First-principles data

| crystal | space group | functional | result |
|---|---|---|---|
| Cu₂Pd₉Cr | P4/mmm, #123 | r²SCAN | quadrupole coupling size (Cu) 0.653 MHz; highest NQR line (Cu) 0.326 MHz |
| GaZn₃Mn₂ | C2/m, #12 | r²SCAN | volume 14.4 Å³ per atom |
| LuHSe | P-6m2, #187 | r²SCAN shifted to the HSE06 gap | calculated onset above band gap 0.55 eV; onset of direct absorption at 10 per μm 3.81 eV; direct absorption at 589 nm 0.00 per μm; efficiency of an ideal solar cell 0.5 μm thick by direct absorption 6.3 % |
| VTaBa₂S₆ | C2/m, #12 | HSE | calculated band gap 1.31 eV |
| Al₂AuZr | P4/mmm, #123 | r²SCAN | states at Fermi level with spin-orbit coupling 0.38 per eV per atom |
| CuMg₂Ca | P4/nmm, #129 | r²SCAN | field gradient Vzz (Ca) 1.71 ×10²¹ V/m²; field gradient's asymmetry (Ca) 0.00; quadrupole coupling size (Ca) 1.69 MHz; highest NQR line (Ca) 0.361 MHz; field gradient Vzz (Cu) -1.86 ×10²¹ V/m²; field gradient's asymmetry (Cu) 0.00 |
| NbMnRa₂O₆ | I4/mmm, #139 | r²SCAN+U | sizes of spin moments (with spin-orbit coupling, Mn) 3.35 μB |
| Tl2YP2S7 | C2/c | r²SCAN+rVV10 | energy of formation -0.89 eV per atom |